crystal	space group	system	method	remark	result
rhombohedral AuCrTe2	No. 166	-	optPBE-vdW	-	magnetization M 0.7 Bohr magnetons per atom
LaRu2Ge2	I4/mmm	(100) surface, 4.3 Å film	TM	doubtful: it includes the strain energy of another functional's geometry	surface energy σ 2.0 J/m²
orthorhombic TiRh5	No. 65	-	r²SCAN	-	lattice parameter a 3.801 Å; b 11.50 Å; unit-cell parameter c 3.815 Å
triclinic Ba2SrInGaSn2	No. 1	-	r²SCAN	-	mean Sr–neighbor distance (7 nearest neighbors) 3.644 Å
trigonal Sc3Zn2Ga	No. 164	-	GGA-PBEsol	-	density of states within about 0.2 eV of the Fermi energy 0.788 states/eV per atom; G_H 48.24 GPa; isotropic Young's modulus in the Voigt–Reuss–Hill (VRH) scheme 121.8 GPa; elastic stiffness constant C11 173.0 GPa; elastic stiffness constant C12 51.82 GPa; elastic stiffness constant C13 32.39 GPa
monoclinic Al2NP	No. 8	(010) face, thickness t = 6.9 Å	r²SCAN+D4	-	valence band maximum below the vacuum level 5.6 eV
ScHfIr2	-	slab cut parallel to the (100) plane, parent-cubic {110} orientation, thickness of about 9 Å, with replacement of the outermost iridium by platinum	DFT-LDA	-	calculated E_gap 0.0 eV
rock-salt TiC	No. 225	-	r²SCAN	-	density of states within about 0.4 eV of the Fermi energy 0.135 states/eV per atom
orthorhombic Nb3V2Ru3	No. 38	-	MS-PBEl	doubtful: it includes the strain energy of another functional's geometry	alloy formation enthalpy from the Cmmm parent compounds V5Ru3 and Nb5Ru3 31.92 meV atom⁻¹
Sc6Au5Ga	C2/m	-	r²SCAN	-	density of states within about 0.4 eV of the Fermi energy 0.666 states/eV per atom
Au2Zn3	Fdd2	(100) surface, 9.2 Å film	r²SCAN	-	E_vac − E_F 4.7 eV
rhombohedral Bi3Se4	No. 166	Br atom occupying a Se lattice site (Br(Se)) (6-fold site), 1 of 16 replaced	HSE06+D3(BJ)	-	ΔE_sub 0.5 eV
trigonal CuZnAs	No. 164	(0001) face, thickness t = 7.2 Å	GGA-PBEsol	-	surface energy σ 0.5 J/m²
tetragonal Pt3Al	No. 127	Pb atom occupying an Al lattice site (Pb(Al)), 1 of 8 replaced	GGA-PBEsol	-	density of states within about 0.4 eV of the Fermi energy 0.548 states/eV per atom
tetragonal Sc3Pd12Sb	No. 123	neutral missing Pd atom (v(Pd)) (site 1 of 5), cell size N_atoms = 32	GAM	-	density of states within about 0.4 eV of the Fermi energy 0.382 states/eV per atom
tetragonal MgSc3Fe2	No. 123	(110) face, thickness t = 6.6 Å	GGA-PBEsol	-	E_vac − E_F 3.8 eV
Pt9ZnIn2	P4/mmm	Ag substituting for In, 1 in 4	r²SCAN+SOC	-	density of states within about 0.4 eV of the Fermi energy 0.767 states/eV per atom
orthorhombic ordered W0.75Mo0.25S0.5Te1.5	No. 25	Nb atom occupying a W lattice site (Nb(W)) (site 3 of 3), 1 of 6 replaced	DFT-LDA	doubtful: it includes the strain energy of another functional's geometry	ΔE_sub -0.8 eV
rhombohedral RhPt3Al4	No. 146	neutral Rh-on-Pt antisite (Rh(Pt)), cell size N_atoms = 32	HSE	-	density of states within about 0.4 eV of the Fermi energy 0.376 states/eV per atom
Ir4ZnSn7	Fd-3m	far pair	vdW-DF3-opt1	doubtful: it includes the strain energy of another functional's geometry	pairwise interaction energy ΔE_int (positive = repulsive) 0.038 eV
RbGaSbH	P3m1	Te substituting for Sb, 1 in 9	r²SCAN+D3(BJ)	doubtful: it includes the strain energy of another functional's geometry	ΔE_sub 0.1 eV
La2Pt3NiIn2	P3m1	(11-20) surface, 6.9 Å film	r²SCAN	-	surface energy σ 1.1 J/m²
triclinic CuAgBrCl3	No. 1	-	r²SCAN+D3(BJ)	-	ΔE_f -0.6 eV per atom
Ge5S2Se2Te	Cm	(010) surface, 3.9 Å film	GGA-PBEsol	-	valence band maximum below the vacuum level 4.9 eV